Computed values

rev-vdW-DF2 gives the band of the antisymmetric C-H stretch of CH3 bonded to Si (4 modes per cell) at the reacting site after the step O-H* + SiMe3(OMe) → O-SiMe2(OMe)* + CH4 on hydroxylated (101) face of α-cristobalite SiO2 with 4.9 OH nm⁻² present as single silanols (in-plane cell area of 1.6 nm²) (remark: such values missed their lab check in r2SCAN+rVV10; the product may have lower forms) an intensity-weighted ⟨ν̃_harm⟩ of 3019 1/cm.